{"formula": "ordered AgTa₀.₇₅Nb₀.₂₅O₃", "sg": "#229", "xc": "r2SCAN+rVV10", "volume per atom [Å^3/atom]": 12.3}
{"formula": "LaRhSb2", "sg": "P4/nmm", "case": "(100) surface, 13.1 Å film", "xc": "DFT-HSE06", "work function [eV]": 3.65}
{"formula": "Ba₂Nb₂O₇", "sg": "#36", "case": "substitutional zirconium on the niobium site (Zr_Nb) (6-fold site), sublattice concentration 1/8", "xc": "DFT-HSE06", "a [Å]": 4.037, "lattice parameter b [Å]": 5.927, "c [Å]": 14.10, "avg. dopant–NN distance (6 neighbors) [Å]": 2.099, "volume change per atom [%]": 0.278}
{"formula": "NaRhSe2", "sg": "R-3m", "case": "(11-20) surface, 7.6 Å film", "xc": "TM", "E_vac − E_CBM [eV]": 4.13}
{"formula": "VNbO₄", "sg": "#13", "case": "substitutional fluorine on the oxygen site (F_O) (next to 2 Nb and 1 V), sublattice concentration 1/16", "xc": "DFT-HSE06", "a [Å]": 4.661, "lattice parameter b [Å]": 5.639, "c [Å]": 5.030, "avg. dopant–NN distance (3 neighbors) [Å]": 2.164, "volume change per atom [%]": 1.854}
{"formula": "ScZrCo₂", "sg": "#225", "xc": "DFT-r2SCAN", "volume per atom [Å^3/atom]": 16.0}
{"formula": "TlO₃Br", "sg": "#160", "xc": "rVV10", "hole conductivity effective mass (directional harmonic mean) [m_0]": 1.317}
{"formula": "Zr4GaSnC2", "sg": "P-6m2", "case": "(11-20) surface, 8.3 Å film", "xc": "PET-OMAD-S (machine-learned potential)", "surface formation energy [J/m2]": 2.01}
{"formula": "LaNi₄Ga₆", "sg": "#187", "xc": "DFT-PBEsol", "volume per atom [Å^3/atom]": 14.8}
{"formula": "BaCuSn(100) surface", "sg": "#129", "case": "d_slab = 9.4 Å", "xc": "DFT-PBEsol", "surface formation energy [J/m2]": 0.66}
{"formula": "ordered YP₀.₈Sb₀.₂", "sg": "#166", "xc": "DFT-PBEsol", "K0 [GPa]": 86}
{"formula": "TiRu₆Si₅(010) surface", "sg": "#65", "case": "d_slab = 6.2 Å", "xc": "r2SCAN+SOC", "average DOS within approximately ±0.2 eV of the Fermi level [states/eV per atom]": 0.461}
{"formula": "KNa₂Au₃AsP", "sg": "#160", "xc": "DFT-PBEsol", "polycrystalline shear modulus in the Voigt-Reuss-Hill approximation [GPa]": 15.30, "polycrystalline Young's modulus (Hill) [GPa]": 40.17, "highest phonon frequency at q = 0 for the cell used in the calculation [cm^-1]": 338.2, "mixing energy relative to KNa₂Au₃As₂ and KNa₂Au₃P₂ in the R-3m structure [meV atom⁻¹]": 0.398, "ν (Hill average)": 0.313, "longitudinal sound velocity vl (polycrystalline) [km s⁻¹]": 2.824}
{"formula": "ordered W₀.₄Mo₀.₆SSe", "sg": "#8", "case": "2D sheet, 1-layer", "xc": "rVV10", "formation energy per atom [eV per atom]": -0.66}
{"formula": "ordered AgCl₀.₅Br₀.₅(100) surface", "sg": "#42", "case": "d_slab = 11.2 Å", "xc": "DFT-PBEsol", "surface formation energy [J/m2]": 0.08}
{"formula": "orthorhombic yttrium chromite(001) surface", "case": "d_slab = 5.2 Å", "xc": "DFT-PBEsol", "remark": "not the ground state", "surface formation energy [J/m2]": 1.60}
{"formula": "NiAu5In4", "sg": "C2/m", "case": "(010) surface, 8.0 Å film", "xc": "DFT-HSE06", "remark": "doubtful", "work function [eV]": 4.29}
{"formula": "ScIn₂AlO₆", "sg": "#12", "case": "substitutional manganese on the scandium site (Mn_Sc), sublattice concentration 1/4", "xc": "EV93", "net μ_spin per cell [μB]": 3.999, "highest spin moment of any atom [μB]": 3.652}
{"formula": "MnC₆N₆H₈O₂", "sg": "#12", "xc": "GAM", "highest spin moment of any atom [μB]": 4.557}
{"formula": "Pt₂Si (diplatinum silicide)", "sg": "#157", "case": "substitutional iron on the silicon site (Fe_Si) (9-fold site), sublattice concentration 1/9", "xc": "DFT-PBEsol", "average DOS within approximately ±0.4 eV of the Fermi level [states/eV per atom]": 0.317, "electron spin polarization in an energy window around EF [%]": -1.68, "net μ_spin per cell [μB]": 4.355, "highest spin moment of any atom [μB]": 3.195}
{"formula": "akimotoite (magnesium metasilicate)", "sg": "#148", "case": "substitutional manganese on the silicon site (Mn_Si), sublattice concentration 1/8", "xc": "DFT-HSE06", "remark": "doubtful: it includes the strain energy of another functional's geometry", "substitution energy [eV]": 3.35}
{"formula": "MgCdHg3Te5", "sg": "Cm", "case": "P substituting for Te (next to 3 Cd and 1 Hg), 1 in 15", "xc": "DFT-r2SCAN", "a [Å]": 7.962, "lattice parameter b [Å]": 4.598, "c [Å]": 18.90, "avg. dopant–NN distance (4 neighbors) [Å]": 2.503, "volume change per atom [%]": -2.475}
{"formula": "Pt3Cu4", "sg": "I4/mmm", "case": "(001) surface, 12.1 Å film", "xc": "MEAM (force field)", "surface formation energy [J/m2]": 2.05}
{"formula": "ZrSi₂O₆", "sg": "#15", "xc": "DFT-PBEsol", "frequency of the lowest Γ-point optical mode (negative values denote imaginary frequencies) [cm^-1]": 88.40}
{"formula": "HfTa₃C₄", "sg": "#65", "case": "neutral carbon vacancy (V_C) (next to 1 Hf and 5 Ta), 32-atom cell, μi = μi(pure element)", "xc": "DFT-r2SCAN", "formation energy E_f [eV]": 0.83}
{"formula": "PtPbAsO₆", "sg": "#149", "xc": "DFT-r2SCAN", "average DOS within approximately ±0.4 eV of the Fermi level [states/eV per atom]": 0.318}
{"formula": "W₂Ir₅Pt", "sg": "#38", "case": "neutral platinum vacancy (V_Pt), 32-atom simulation cell", "xc": "revTPSS", "average DOS within approximately ±0.4 eV of the Fermi level [states/eV per atom]": 0.626}
{"formula": "AlBiS₂", "sg": "#166", "xc": "DFT-r2SCAN", "a [Å]": 3.520, "c [Å]": 24.57, "density [g/cm3]": 5.670, "mean distance to the closest neighbouring atom [Å]": 2.508, "shortest interatomic distance [Å]": 2.411}
{"formula": "ordered Y₂NBr₁.₅Cl₁.₅", "sg": "#8", "xc": "DFT-PBEsol", "electron band mass [m_0]": 1.36}
{"formula": "MoRu2Ni", "sg": "Imm2", "case": "(100) surface, 8.1 Å film", "xc": "DFT-PBEsol", "surface formation energy [J/m2]": 3.05}
{"formula": "ordered HgSi₀.₂₅Ge₀.₇₅S", "sg": "#8", "xc": "DFT-PBEsol", "remark": "doubtful", "volume per atom [Å^3/atom]": 22.0}
{"formula": "TaSnPtS₆", "sg": "#1", "case": "substitutional vanadium on the tantalum site, sublattice concentration 1/4", "xc": "SOGGA", "remark": "doubtful: the cells may differ in a second way, such as a distortion that only some of them made, so their differences needn't come from the stated change", "average DOS within approximately ±0.4 eV of the Fermi level [states/eV per atom]": 0.268}